Computed values

HSE06 run on Gd2La2O3N (space group #6) finished: average volume per atom = 15.9 A^3/atom
evGW@r2SCAN run on TeO3 (space group #167), +1.6% strain along the [0001] axis, no transverse cell relaxation finished: calculated Eg^dir = 3.776 eV
PET-OMat-S (machine-learned potential) run on Mg4S2SeTe (space group Pm) finished: θD from the mean sound velocity = 262.6 K
v2-sregTM run on Sr2Zn2GeSn (space group #187), lattice fixed to that of Ba2Zn2GeSn (remark: doubtful) finished: density of states within about 0.2 eV of the Fermi energy = 0.301 states/eV per atom
PBEsol run on LaScRhSi2 (space group #119) finished: bulk resistivity at room temperature = 60.5 micro-ohm cm
PET-OMat-S (machine-learned potential) run on LaCuAl (space group #44) finished: θD from the mean sound velocity = 205.8 K
PBEsol run on Y3GaN (space group #221) finished: bulk resistivity at room temperature = 25.1 micro-ohm cm
r2SCAN run on Sr2Li2MgO2Se2 (space group #139) finished: density = 4.270 g/cm^3, ⟨dNN⟩ = 2.393 Å, a-axis length = 4.088 Å, c-axis length = 18.77 Å, mean bond length between the Li site and its 4 nearest neighbours = 2.555 Å
PBEsol run on Na2ZnSnSeS3 (space group Cm) (remark: without LO-TO splitting) finished: maximum zone-center phonon frequency (no LO-TO splitting) = 330 1/cm
PBEsol run on Li3ClI2 (space group #44), biaxially strained by -0.75% in the (001) plane finished: calculated Eg^dir = 4.119 eV
r2SCAN-L run on TaPd2 (space group #63), +1.6% (001) biaxial strain, out-of-plane dimension fixed (remark: doubtful) finished: total energy per atom referenced to zero strain = 11.88 meV/atom, avg. in-plane stress (+ = tension) = 7.238 GPa
HSE06 run on CaLaTi4Ir6 (space group #139) finished: density of states within about 0.4 eV of the Fermi energy = 0.322 states/eV per atom
r2SCAN+D3(BJ)-ATM run on In7As2Bi5 (space group #160) finished: average volume per atom = 35.1 A^3/atom
r2SCAN run on LaNiGa (space group #187) finished: calculated Eg = 0.00 eV
PET-OMat-S (machine-learned potential) run on B7N6As (space group #160) finished: average volume per atom = 7.5 A^3/atom
DD-r2SCANH run on RbKZnSn (space group #11), biaxially strained by +3.6% in the (001) plane (remark: doubtful: the k-points may have missed a band edge, or a crossing of bands) finished: calculated Eg = 0.98 eV
rMS-RPBEl run on orthorhombic OsB2 (space group Pmmn), +2% biaxial strain in the (001) plane, other dimensions held finished: density of states within about 0.2 eV of the Fermi energy = 0.204 states/eV per atom, total energy per atom referenced to zero strain = 16.17 meV/atom, avg. in-plane stress (+ = tension) = 13.64 GPa
r2SCAN run on ScTiN (space group #187), lattice fixed to that of ScZrN finished: ⟨dNN⟩ = 2.363 Å, Ti-site bond distance averaged over the first neighbor shell = 2.973 Å
PET-MAD-S 1.6 (machine-learned potential) run on LaMg2Zn2 (space group I4/mmm) (remark: doubtful: the cell is unstable against strain in DFT) finished: stiffness matrix element C44 = 33.94 GPa, VRH Poisson's ratio = 0.356
r2SCAN run on CuSnBi (space group #216) (remark: without LO-TO splitting) finished: maximum zone-center phonon frequency (no LO-TO splitting) = 108 1/cm
r2SCAN+rVV10 run on D022 WNi3 finished: formation energy from the elements = -0.04 eV per atom
PBEsol0 run on Zr2N2O (space group C2/m) finished: calculated Eg = 4.04 eV
TASK run on Pb4S3Se (space group #59) finished: mh* (harmonic average over directions) = 0.417 m_e
r2SCAN run on AgCu (space group #194) finished: density = 8.636 g/cm^3, ⟨dNN⟩ = 2.495 Å, a-axis length = 3.985 Å, c-axis length = 4.792 Å, mean bond length between the Ag site and its 6 nearest neighbours = 2.594 Å [expt.: AgCu (amorphous): density 9.75 g/cm³ (metallic glass)]